ZnPd$_9$Ti$_2$ (P4/mmm, tetragonal) was studied in DFT (r2SCAN), where its modulus of elasticity in shear equals 68.9 GPa, its Young's modulus E equals 184 GPa, its negative ratio of transverse to axial strain equals 0.33, its theoretical density equals 10.5 g/cm3, its bulk modulus B equals 183 GPa and its A^U equals 1.2. Within DFT (r2SCAN), CaCuZnGe2 (I-4m2) is found to have a modulus of elasticity in shear of 46.9 GPa, a Young's modulus E of 117 GPa, a negative ratio of transverse to axial strain of 0.25, a theoretical density of 5.79 g/cm3, a bulk modulus B of 77.7 GPa and an A^U of 0.28. Within DFT (r2SCAN), BaNi3Cu2 (P6/mmm) is found to have a hyperbolic bandwidth of 0.00 eV and an interband ε$_2$ averaged over 800–2500 nm of 35. Within r2SCAN+rVV10 shifted to the HSE06 gap, Pu$_2$Br$_2$Cl$_3$ (C2/m, monoclinic) is found to have a calculated absorption edge offset above E$_g$ of 0.01 eV, a direct absorption edge (α = 10 μm⁻¹) of 0.72 eV, an optical absorption coefficient for vertical transitions at a wavelength of 589 nm of 1.3 per μm and a theoretical maximum power conversion efficiency of a 0.5 μm thick solar cell from direct absorption of 19.4 %. Within DFT (r2SCAN), Mg2PSe (Cmmm) is found to have an avg. Bader charge (Mg) of 1.64 e, an avg. Bader charge (P) of -1.59 e and an avg. Bader charge (Se) of -1.70 e. CoMgY$_3$ (P$\bar{1}$, triclinic) was studied in DFT (r2SCAN), where its main component V$_{zz}$ of the EFG tensor at Mg equals 0.47 ×10²¹ V/m², its asymmetry parameter η of the Mg EFG tensor equals 0.71, its Mg NQCC (absolute value) equals 2.26 MHz, its maximum magnesium nuclear quadrupole resonance (NQR) frequency equals 0.628 MHz, its main component V$_{zz}$ of the EFG tensor at Co equals -1.72 ×10²¹ V/m² and its asymmetry parameter η of the Co EFG tensor equals 0.56. Within DFT (r2SCAN), PdY$_2$La (Cmcm, orthorhombic) is found to have a slope of ln(magnetic moment) vs. ln(volume) of 1.13 and a bulk modulus B of 40.7 GPa. Within DFT (r2SCAN), BaLaB$_2$O$_6$ (C2/c, monoclinic) is found to have a main component V$_{zz}$ of the EFG tensor at Ba of -3.71 ×10²¹ V/m², an asymmetry parameter η of the Ba EFG tensor of 0.68, a Ba NQCC (absolute value) of 21.2 MHz, a maximum barium nuclear quadrupole resonance (NQR) frequency of 11.4 MHz, a main component V$_{zz}$ of the EFG tensor at La of -8.15 ×10²¹ V/m² and an asymmetry parameter η of the La EFG tensor of 0.60. BaHf(PO4)2 (P-3m1) was studied in DFT (r2SCAN), where its average Bader volume per Ba atom equals 24.9 Å^3, its average Bader volume per Hf atom equals 9.8 Å^3, its average Bader volume per P atom equals 2.8 Å^3 and its average Bader volume per O atom equals 16.8 Å^3. Within DFT (r2SCAN), Sn$_5$Au$_3$Sr$_2$ (Ibam, orthorhombic) is found to have a D(E$_F$) of 0.37 per eV per atom. Within DFT (r2SCAN), Au$_8$Pd$_4$Sr (I4/mmm, tetragonal) is found to have a plasma frequency of 4.64 eV, a root-mean-square Fermi velocity of 6.81 ×10⁵ m/s, a ρ$_{0λ}$ product of 16.8 ×10⁻¹⁶ Ω m², a smallest principal plasma frequency of 4.21 eV, a plasma frequency along the direction where it is highest of 4.83 eV and a product of resistivity and electron mean free path along the most favourable axis of 16.0 ×10⁻¹⁶ Ω m². AlZnPdSc (F$\bar{4}$3m, cubic) was studied in DFT (r2SCAN), where its D(E$_F$) equals 0.40 per eV per atom. CuRbBr$_3$ (I4/mmm, tetragonal) was studied in r2SCAN+U+rVV10, where its D(E$_F$) equals 0.082 per eV per atom. Mn$_8$Ba$_8$O$_{23}$ (Amm2, orthorhombic) was studied in r2SCAN+U, where its stiffness matrix element C$_{11}$ equals 239 GPa, its stiffness matrix element C$_{12}$ equals 32.1 GPa, its stiffness matrix element C$_{13}$ equals 44.0 GPa, its stiffness matrix element C$_{22}$ equals 193 GPa, its stiffness matrix element C$_{23}$ equals 62.8 GPa and its stiffness matrix element C$_{33}$ equals 185 GPa. Within DFT (r2SCAN), Mn$_2$Sr$_2$OSe$_2$F$_2$ (I4/mmm, tetragonal) is found to have a main component V$_{zz}$ of the EFG tensor at Se of 1.23 ×10²¹ V/m², an asymmetry parameter η of the Se EFG tensor of 0.00, a main component V$_{zz}$ of the EFG tensor at F of 0.40 ×10²¹ V/m² and an asymmetry parameter η of the F EFG tensor of 0.00. Within r2SCAN+rVV10, C$_{10}$H$_4$Cl$_6$N$_2$ (C2/c, monoclinic) is found to have a main component V$_{zz}$ of the EFG tensor at N of -9.28 ×10²¹ V/m², an asymmetry parameter η of the N EFG tensor of 0.17, a N NQCC (absolute value) of 4.59 MHz and a maximum nitrogen nuclear quadrupole resonance (NQR) frequency of 3.64 MHz. PdRbTe (C2/m, monoclinic) was studied in r2SCAN+rVV10, where its 5p orbital population per Te atom (occupied states) equals 4.7 and its occupied Te 5p band center relative to the Fermi level equals -2.71 eV. Within r2SCAN+rVV10, AcIn$_2$KBr$_6$ (R3, rhombohedral) is found to have a density-of-states mass of conduction electrons of 3.8 m0, an effective density of states in the conduction band at 300 K of 1.9e+20 per cm³, an energy difference between the first and second conduction bands of 0.14 eV, a hole mass of 3.1 m0, a hole density-of-states effective mass of 4.0 m0 and an effective valence band density of states (300 K) of 2e+20 per cm³. Within DFT (r2SCAN), NiCoPdS4 (Imma) is found to have a ΔH$_f$ of -0.5 eV per atom. Ga$_2$Cu$_6$Ca$_3$ (Im$\bar{3}$m, cubic) was studied in DFT (r2SCAN), where its V/N equals 17 Å³/atom. Within DFT (r2SCAN), TlSbAs₂O₈ (P3̄) is found to have an electron effective mass of 0.87 m0. Within r2SCAN+rVV10, PtTe$_5$ (C2/m, monoclinic) is found to have an average Bader volume per Pt atom of 21.5 Å^3 and an average Bader volume per Te atom of 30.2 Å^3. Within DFT (r2SCAN), TiNb2Pt (P42/mmc) is found to have a plasma frequency of 3.38 eV, a root-mean-square Fermi velocity of 3.46 ×10⁵ m/s, a ρ$_{0λ}$ product of 16.1 ×10⁻¹⁶ Ω m², a smallest principal plasma frequency of 3.00 eV, a plasma frequency along the direction where it is highest of 4.03 eV and a product of resistivity and electron mean free path along the most favourable axis of 11.4 ×10⁻¹⁶ Ω m². Within DFT (r2SCAN), CoCrAs$_2$ (Pmn2$_1$, orthorhombic) is found to have a resistivity × MFP, worst axis of 25.8 ×10⁻¹⁶ Ω m² and a transport spin polarization of 43 %.